Calculated properties

We ran r²SCAN on HSE06 geometries on N on O's site next to a vacancy of O in HfZrO4 in Pc (polar orthorhombic phase, Hf and Zr in alternate (001) planes, charge 0, spin 1/2, on the O site with 1 Hf and 2 Zr at a mean 2.11 Å and the O site with 2 Hf and 2 Zr at a mean 2.19 Å, about C1 symmetry, nucleus: O with 2 Zr at 2.14 to 2.16 Å and 2 Hf at 2.14 to 2.28 Å, 2.16 Å from the atom with the most spin) (remark: in a test radical the isotropic part was over 25% off the all-electron value) and found that its ¹⁷O hyperfine coupling (A_xx + A_yy + A_zz)/3 is -16.2 MHz and its ¹⁷O axial hyperfine parameter b with A∥ = a + 2b is -2.23 MHz. When CH3F adsorbed on bare anatase TiO2(101) (coverage 0.86 per nm², intact) is calculated with HSE06-D3//r²SCAN+rVV10 (remark: not checked against measurements), the ΔE_ads (negative means binding) is -0.58 eV. When the etch step (*O)3Si(OH) + HF(g) → (*O)3SiF + H2O(g) (HF replacing OH) on amorphous SiO2 with a free OH density of 1.4 nm⁻² (Si site, reactant r(Si-O) = 1.62, 1.63, 1.65, 1.66 Å, rupture of the 1.62 Å bond, A_cell = 1.45 nm²) is calculated with r²SCAN+rVV10 (remark: one patch of a glass that a learned potential made; one site of one small amorphous model; the surface is metastable, as it has a lower form), the vacuum-aligned highest occupied level of the product slab, free of gaseous products is -8.04 eV, the position of the slab's lowest empty electronic level after the step and loss of any gaseous product (vacuum level set to zero) is -2.27 eV and the dipole moment change Δμ_z per cell (z pointing out of the surface, after minus before the step, any volatile product removed) is -0.06 e Å. We ran r²SCAN with semicore states on an In atom (bonded to 5 O at 2.09 to 2.27 Å) in indium gallium oxide (amorphous, 3 In per 1 Ga) (quenched, defect-free, sample ID 1) (remark: such values missed their lab check, which had only other elements; a learned potential made the glass) and found that its ¹¹⁵In quadrupolar coupling constant C_Q is -198 MHz. When an isolated pair of neutral Ti and Ir atoms (lowest electronic state found, head-on collision, by centre-of-mass energy) is calculated with scalar-relativistic ωB97M-V (remark: not checked against measurements), the distance of closest approach at 300 eV is 0.846 Å, the distance of closest approach at 1000 eV is 0.632 Å and the distance of closest approach at 3000 eV is 0.4521 Å. We ran r²SCAN+rVV10//rev-vdW-DF2 on an adlayer of Me-amd on Ni(111) (0.85 nm² cell, Me-amd: N,N'-dimethylacetamidinate) (remark: not checked against measurements) and found that its average formation energy per adsorbate at a coverage of 1.2 nm⁻², relative to gas-phase CH4, NH3 and H2 is 3.42 eV, its average formation energy per adsorbate at a coverage of 2.4 nm⁻², relative to gas-phase CH4, NH3 and H2 is 3.50 eV and its average formation energy per adsorbate at a coverage of 3.5 nm⁻², relative to gas-phase CH4, NH3 and H2 is 3.81 eV. We ran HSE06 on r²SCAN geometries on a Zn atom (bonded to 5 O; to 4 O without the defect; 2.00 Å from the defect) at an O vacancy (charge +2; the missing O was bonded to 1 In and 3 Zn; nearest metals Zn at 2.0 Å, Zn at 2.0 Å, Zn at 2.3 Å, In at 2.7 Å and In at 3.3 Å) in amorphous In-Zn oxide (In:Zn = 2:1) (remark: such values missed their lab check; a learned potential made the glass) and found that its ⁶⁷Zn NMR quadrupolar coupling parameter C_Q is -15.6 MHz. We ran PBEsol + Landauer transport on the Σ5 (430)/(100)[001] asymmetric tilt grain boundary in CsCl-type RuAl (remark: the same calculation in r2SCAN missed its lab check on pure metals' clean boundaries) and found that its resistance-area product is 1.80 fΩ m², its average electron reflection coefficient, incident from the (430) grain is 71.3 %, its average electron reflection coefficient, incident from the (100) grain is 69.4 % and its G/A (Landauer) is 0.3899 ×10¹⁵ S/m². When an ordered monolayer of the phosphonic acid C8H19O3P (R-PO(OH)2 → RPO3H* + ½ H2, R = octyl) on pristine Ru(0001) (areal density 3.97 nm⁻², 1-molecule supercell) is calculated with rev-vdW-DF2 (remark: not checked against measurements), the ΔE_rxn per molecule (vs uncoated surface + gas, negative if favourable) is -2.63 eV, the grafting energy per unit area from the vapour onto the ungrafted surface (negative = favourable) is -10.4 eV/nm² and the Φ_bare is 5.34 eV. We ran harmonic transition-state theory on RPBE//rev-vdW-DF2 on the reaction Si3H8* → SiH3SiHSiH3* + H* on Si-terminated CoSi2(111) precovered with 6.3 CH2CHCH2 per nm² (1.12 nm² cell) (remark: the surface itself rearranges; an adsorbed state may be short-lived; the search may have missed a lower arrangement of the layer; the barrier may be too low, as DFT didn't follow the whole path) and found that its log10(k_rev/s⁻¹) at 300 °C, per site at unit coverages is -1.3. We ran harmonic transition-state theory on r²SCAN+rVV10//rev-vdW-DF2 on the H-transfer step from adsorbed CH3C(O)O to the Rh(111) surface, CH3C(O)O* → CH2C(O)O* + H* (remark: the same calculation in rev-vdW-DF2 missed its lab check on barriers; the slab's lower magnetic state isn't used) and found that its log10 k_f(200 °C) in s⁻¹ is 4.1, its log10 k_f(300 °C) in s⁻¹ is 5.5, its log10 k_f(400 °C) in s⁻¹ is 6.6 and its log10(k_rev/s⁻¹) at 300 °C, per site at unit coverages is 7.6. We ran PBE0-D3(BJ) on r²SCAN+rVV10 geometries on one NO molecule in hydrogenated amorphous silicon carbonitride (SiCN:H) with 39% H (modelled as Si36N22C28H54) (remark: not checked against measurements; the glass is a bond-switching model; the search can miss sites where the gas takes an electron or reacts; in some cells the barrier is only a lower bound for its path, or the top is approximate, as no saddle converged) and found that its 5-cell median of the bottleneck energy on the easiest permeation path through the glass, relative to the permeant in vacuum is 0.26 eV and its median diffusion activation energy E_D (5 cells, maximum along the most favourable pathway through the glass, measured from the most stable site) is 0.45 eV. We ran PBE0-D3(BJ)//ωB97M-V on the gas-phase reaction HfCpEt3 → HfCpHEt2 + C2H4 (remark: not checked against measurements; the saddle lies below the separated products) and found that its single-step enthalpy barrier at 298 K is 115.3 kJ/mol. When decomposition of surface-bound CHNH to CNH* and H* on Ru/Si-terminated CsCl-type RuSi (110) is calculated with optB88-vdW//rev-vdW-DF2 (remark: the same calculation in rev-vdW-DF2 missed its lab check), the activation energy from the adsorbed reactant is 0.92 eV. We ran TASK on r²SCAN+rVV10 geometries on a ferroelectric o-phase (Pca21) Hf0.5Zr0.5O2 (111) layer between two grounded Ru (0001) contacts (6 cation planes thick, ordered alloy, hcp Ru strained to fit the film, abrupt single-domain model, polarization counted from cubic fluorite, with Nb in place of all the outermost cations and 1/2 O added for each outermost cation at its top interface, at the bottom electrode) (remark: the same calculation in r2SCAN+rVV10 missed its lab check; includes any change in the interface's bonding) and found that its electron barrier with polarization pointing away from the electrode minus that with it pointing toward the electrode is -0.10 eV. We ran r²SCAN+rVV10 on untwisted double-layer WS2 with staggered AbA BcB stacking order (+1% in-plane biaxial strain, sites labeled bottom to top, uppercase for anions and lowercase for cations) (remark: not checked against measurements) and found that its valence-band maximum (VBM) at Γ vs. vacuum above the slab is -5.485 eV, its layer-resolved VBM weight (layer 1, numbered bottom to top) is 46 %, its layer-resolved VBM weight (layer 2, numbered bottom to top) is 54 %, its vacuum-aligned CBM at K (top-side vacuum reference) is -4.231 eV, its contribution of layer 1 from the bottom to the conduction band minimum is 100 % and its contribution of layer 2 from the bottom to the conduction band minimum is 0.00 %.